DFT results

Compound, Case, Theory, Remark, Bulk energy of the parent phase with respect to monoclinic P21/c bulk [meV per cation]
Pca2_1 HfO2 (001) slab in vacuum (2 cation layers), "bulk polarization along c, both surfaces with 2 H2O adsorbed apiece per 26 Å² cell, surface polarity assigned as cleaved", LDA on r2SCAN+rVV10 geometries, not checked against measurements, 48.6
"slab model of the tetragonal Hf0.5Zr0.5O2 (112) surface (P42/nmc, free-standing, 8 cation layers)", "Miller indices referred to a 3.6 × 3.6 × 5.2 Å cell, alternating Hf and Zr planes, 1 O each replaced by 2 F per surface per 37 Å² cell", r2SCAN on r2SCAN+rVV10 geometries, not checked against measurements, 114.1
(111)-cut slab of cubic ZrO2 (P-43m) with 5 cationic layers and vacuum on both sides, "O → 2 F substitution, 2 per 45 Å² on each side", r2SCAN+rVV10, not checked against measurements, 88.4